Calculations on MgFeF₄ (#65) (-2.25% axial strain in the [001] direction) with PBE+U yield a largest local magnetic moment (spin contribution) of 3.814 μ_B, a strain energy E_s of 2.386 meV atom⁻¹ and a σ (uniaxial, tension positive) of -2.592 GPa.
With r2SCAN, we obtain for CsK₃Cr₂F₁₂ (#115) a largest local magnetic moment (spin contribution) of 1.950 μ_B.